First-principles data

According to PBEsol, RuRhCo2 in Cmmm (-0.8% biaxial strain in the (001) plane) has a longest center-to-vertex distance in the Co coordination polyhedron of 2.590 Å and a strain perpendicular to the (001) plane of 0.556 %.
At the PBEsol level, PdPtCo2O4 in C2/m (+3% biaxial strain in the (100) plane) shows a longest center-to-vertex distance in the Co coordination polyhedron of 1.913 Å and a strain perpendicular to the (100) plane of -1.582 %.
According to PBEsol, orthorhombic dicobalt phosphide (+1.2% (100) biaxial strain) has a longest center-to-vertex distance in the Co coordination polyhedron of 2.910 Å and a strain perpendicular to the (100) plane of -1.639 %.
At the PBE level, RuCo11 in Pmm2 (-2% biaxial strain in the (001) plane) shows a longest center-to-vertex distance in the Co coordination polyhedron of 2.572 Å and a strain perpendicular to the (001) plane of 1.594 %.
At the PBE level, orthorhombic Hf₂CoNi₂Si₄ in Imm2 (P = 2.5 GPa) shows a longest center-to-vertex distance in the Co coordination polyhedron of 2.605 Å and a relative volume change of -2.000 %.
At the PBE level, orthorhombic FeCoPtNi in Pmmm shows a longest center-to-vertex distance in the Co coordination polyhedron of 2.615 Å.
At the PBEsol level, RuCo2NiSi8 in Cmmm shows a longest center-to-vertex distance in the Co coordination polyhedron of 2.332 Å.
At the PBE level, monoclinic Co₄B₃ in C2/c (+0.5% axial strain in the [001] direction) shows a longest center-to-vertex distance in the Co coordination polyhedron of 2.235 Å and an average Poisson strain of -0.147 %.
At the PBEsol level, orthorhombic FeCo₃PtNi₃ in Pmm2 shows a longest center-to-vertex distance in the Co coordination polyhedron of 2.579 Å.
At the PBEsol level, FeCoNi in Imm2 shows a longest center-to-vertex distance in the Co coordination polyhedron of 2.497 Å.
At the PBEsol level, Fe5Co2Pd2Ni in Amm2 (-1% uniaxial strain along [100]) shows a longest center-to-vertex distance in the Co coordination polyhedron of 2.865 Å and an average Poisson strain of 0.351 %.
According to PBEsol, monoclinic Co₅Pd₂ in C2/m (-1.5% (100) biaxial strain) has a longest center-to-vertex distance in the Co coordination polyhedron of 2.706 Å and a strain perpendicular to the (100) plane of 1.269 %.
According to PBEsol, CoPtSi2 in Pmc21 has a longest center-to-vertex distance in the Co coordination polyhedron of 2.838 Å.
At the PBEsol level, orthorhombic CoFe in Cmm2 (+3% (010) biaxial strain) shows a longest center-to-vertex distance in the Co coordination polyhedron of 2.488 Å and a strain perpendicular to the (010) plane of -2.346 %.
At the PBEsol level, orthorhombic VCoSi in Pnma (+1.5% (001) biaxial strain) shows a longest center-to-vertex distance in the Co coordination polyhedron of 2.273 Å and a strain perpendicular to the (001) plane of -1.101 %.
At the PBEsol level, RuCo in Cm (-4.5% uniaxial strain along [001]) shows a longest center-to-vertex distance in the Co coordination polyhedron of 2.584 Å and an average Poisson strain of 1.169 %.
According to PBEsol, orthorhombic FeCo₃ in Cmmm has a longest center-to-vertex distance in the Co coordination polyhedron of 2.478 Å.